DFT results

| crystal | symmetry | system | method | remark | effective mass of electrons [m_e] |
|---|---|---|---|---|---|
| Sc2GeTe4 | Fd-3m | - | HSE06 hybrid DFT | - | 0.39 |
| Ge2ZrSnO6 | P4/mmm | - | LAK | - | 0.33 |
| Cs2H2Te | C2/c | under biaxial strain of +2% in the (010) plane, other dimensions fixed | r2SCAN+rVV10 | - | 0.59 |
| LaKF4 | P4/mmm | constrained to the LaAgF4 lattice | HSE06 hybrid DFT | - | 0.76 |
| CI3F | Pnma | at 4.5 gigapascals | r2SCAN+rVV10 | doubtful | 1.19 |
| Ba2MgB2O6 | R-3m | - | GGA-PBEsol | - | 0.48 |
| BAlN2 | Pca21 | under biaxial strain of +3% in the (001) plane, other dimensions fixed | GGA-PBEsol | - | 0.63 |
| LaBiO3 | C2/m | - | N12 | - | 1.36 |
| C24H16S2 | P21/c | at 2 gigapascals | HSE06+D3 | - | 1.96 |
| Be6CdHgSe8 | F-43m | - | DFT-LDA | - | 0.15 |
| AgKMnTe2 | I-4m2 | - | GGA-PBEsol | - | 1.10 |
| CO2 | P42/mnm | - | PBEsol+D3(BJ) | - | 0.73 |
| C16H10ZnN4O2 | P-1 | - | PBEsol+D3(BJ) | doubtful | 6.21 |
| SrSbVO5 | P-1 | -1% equibiaxial strain in (100) | GGA-PBEsol | doubtful | 2.35 |
| orthorhombic SnSe | Pnma | +1.2% [100]/[010] shear strain | r2SCAN+rVV10 | - | 0.21 |
| C2H6Cl5SeTa | Cmc21 | +1.12% [001]/[100] shear strain | r2SCAN+D3(BJ) | doubtful: the cell may not be fully relaxed | 4.93 |
| ordered Ga0.5Al0.5As | P3m1 | constrained to the GaAlP2 lattice | HSE06 hybrid DFT | - | 0.27 |
| Sr2TiPbO6 | R3 | constrained to the Sr2ZrPbO6 lattice | r2SCAN meta-GGA | - | 0.48 |
| C6H16Al2Cl4N2 | P-1 | at 0.5 gigapascals | TASK | - | 0.93 |
| C10H8Cl2CuI2N2 | P-1 | - | optB88-vdW | - | 3.11 |
| C20H20S2 | P-1 | - | HISS | - | 2.13 |
| AgAuS | C2/c | - | rev-vdW-DF2 | - | 0.12 |
| In3Al3As4P2 | Cm | at 1 gigapascals | GGA-PBEsol | - | 0.10 |
| SrMoWS6 | C2/m | - | GGA-PBEsol | - | 0.43 |